Calculated properties

[r2SCAN] Co2CrAl [Fm-3m], (110) surface, ending in Co2CrAl over Co2CrAl: isotropic part of the surface stress tensor (positive for tension) = 0.5 N/m